Calculated properties

NaAgSn2Br6 (space group R3, no. 146)
functional: DFT-HSE06
calculated Eg (direct): 3.16 eV
calculated E_gap with SO coupling: 2.87 eV
calculated smallest same-k valence-to-conduction gap with SOC: 2.89 eV

CaHfPt2As2 (space group P63/mmc, no. 194)
functional: DFT-r2SCAN
shortest Pt–As bond length: 2.49 Å
shortest Hf–Pt bond length: 2.82 Å
shortest Ca–As bond length: 3.04 Å

BaCuF4 (space group Cmc21, no. 36)
functional: DFT-r2SCAN
hole effective mass along the a axis: 1.1 mₑ
mh* along c: 15 mₑ

La2Au4Ga3Sb (space group P-4m2, no. 115)
functional: DFT-r2SCAN
Vzz(La): 4.91 ×10²¹ V/m²
(Vxx − Vyy)/Vzz at the La site: 0.77
La NQCC (absolute value): 24.4 MHz
highest ν_NQR(La): 4.91 MHz
Vzz(Sb): -10.7 ×10²¹ V/m²
(Vxx − Vyy)/Vzz at the Sb site: 0.00

B2S3 (space group P21/c)
functional: r2SCAN + SOC
magnitude of the valence-band spin splitting: 0.00 meV
coefficient α of the SOC-induced valence-band spin splitting: 0.00 eV Å
spin-orbit-induced spin splitting in the conduction band: 0.00 meV
conduction-band spin-splitting coefficient α: 0.00 eV Å

YCoRh2B (space group P4/mmm, no. 123)
functional: DFT-r2SCAN
interband part of Im ε(ω) at a photon energy of 0.5 eV: 12
interband part of Im ε(ω) at a photon energy of 0.75 eV: 15
interband part of Im ε(ω) at a photon energy of 1 eV: 15
interband part of Im ε(ω) at a photon energy of 1.25 eV: 20
interband part of Im ε(ω) at a photon energy of 1.5 eV: 29
interband part of Im ε(ω) at a photon energy of 2 eV: 28

Lu4PdGa12 (space group Im-3m)
functional: DFT-r2SCAN
number of electrons in occupied 5d states per Lu atom: 2.4
occupied Lu 5d band centre relative to EF: -3.04 eV
number of electrons in occupied 4f states per Lu atom: 14
occupied Lu 4f band centre relative to EF: -5.24 eV
number of electrons in occupied 4d states per Pd atom: 9.2
occupied Pd 4d band centre relative to EF: -4.16 eV

Sr6CaH12 (space group R-3, no. 148)
functional: DFT-r2SCAN
density of states at the Fermi level: 0.22 per eV per atom

TlUO3F (space group P21/m, no. 11)
functional: DFT-r2SCAN
energy separation between the two highest valence bands: 0.35 eV

Pb2CdO2Br2 (space group C2/m, no. 12)
functional: DFT-HSE06
calculated Eg (direct): 3.31 eV
calculated E_gap with SO coupling: 2.93 eV
calculated smallest same-k valence-to-conduction gap with SOC: 3.12 eV

Sr3NiInO6 (space group C2/c, no. 15)
functional: r2SCAN+U
calculated Eg (direct): 0.98 eV

MgAl11 (space group P6/mmm)
functional: DFT-r2SCAN
remark: metallic, and in good metals electrons carry most of the heat
B/G: 3.02
P-wave velocity VP: 6.58 km s⁻¹
vt: 3.15 km s⁻¹
average sound velocity: 3.55 km s⁻¹
Debye temperature TD: 412 K
minimum lattice thermal conductivity: 1.1 W/(m·K)

Na2YAcF8 (space group I-4m2)
functional: r2SCAN + SOC
magnitude of the valence-band spin splitting: 12 meV
coefficient α of the SOC-induced valence-band spin splitting: 0.12 eV Å
spin-orbit-induced spin splitting in the conduction band: 0.00 meV

Zr3Ni2AuZn3 (space group P-62m)
functional: DFT-r2SCAN
total DOS at the Fermi energy calculated with SOC: 0.57 per eV per atom

Y2SiO5 (yttrium oxyorthosilicate) (space group Pnma, no. 62)
functional: DFT-r2SCAN
m*_DOS (electrons): 0.69 mₑ
effective conduction band density of states (300 K): 1.4e+19 cm⁻³
energy separation between the two lowest conduction bands: 0.19 eV
hole mass: 3.2 mₑ
mh* (DOS): 8.9 mₑ
effective DOS Nv (T = 300 K): 6.7e+20 cm⁻³

SrLaCo2Si2 (space group P4mm, no. 99)
functional: DFT-r2SCAN
E_form: -0.5 eV atom⁻¹

CaGa3 (space group P63/mmc, no. 194)
functional: DFT-r2SCAN
intensity reflection coefficient at 450 nm: 66 %
intensity reflection coefficient at 550 nm: 69 %
intensity reflection coefficient at 633 nm: 70 %
intensity reflection coefficient at 650 nm: 69 %

CaInAl (space group P-6m2, no. 187)
functional: DFT-r2SCAN
ħω_p (intraband, unscreened): 5.64 eV
lowest bare plasma energy over all polarisations: 4.93 eV
lowest-energy plasmon: 12.24 eV
quasi-static Q_LSPR (−ε1/ε2) at 633 nm: 0.30
solar absorptance at zero transmittance: 37 %
visible light transmittance of a 10 nm film: 23 %

AgReO4 (space group I41/a)
functional: r2SCAN shifted to the HSE06 gap
lowest photon energy with direct absorption coefficient α_dir ≥ 1 μm⁻¹: 3.75 eV
calculated optical absorption onset relative to Eg: 0.14 eV
lowest photon energy with direct absorption coefficient α_dir ≥ 10 μm⁻¹: 4.05 eV
coefficient of direct absorption for 589 nm light: 0.00 per μm
ideal solar cell efficiency η (thickness L = 0.5 μm, direct absorption): 0.4 %

SrFe2OSe2 (space group Pmmn, no. 59)
functional: DFT-r2SCAN
number of electrons in occupied 3d states per Fe atom: 6.4
centroid of the occupied Fe 3d PDOS (E_VBM = 0): -3.39 eV
number of electrons in occupied 2p states per O atom: 5.2
centroid of the occupied O 2p PDOS (E_VBM = 0): -5.01 eV
number of electrons in occupied 4p states per Se atom: 5.0
centroid of the occupied Se 4p PDOS (E_VBM = 0): -3.77 eV

LiMgSbO4 (space group Imma, no. 74)
functional: DFT-r2SCAN
average volume per atom: 11 Å3/atom

Nb2VSi6 (space group C222, no. 21)
functional: DFT-r2SCAN
G-modulus: 151 GPa
Young's modulus E: 356 GPa
Poisson's ratio: 0.18
density: 5.37 g/cm³
bulk modulus: 182 GPa
AU: 0.07

Li4Sm3YSe8 (space group R-3m, no. 166)
functional: DFT-HSE06
remark: 4f levels left out
calculated Eg: 2.2 eV

Sc2IrAu (space group P4/mmm)
functional: DFT-r2SCAN
average Bader charge of Sc: 1.65 e
average Bader charge of Ir: -1.81 e
average Bader charge of Au: -1.49 e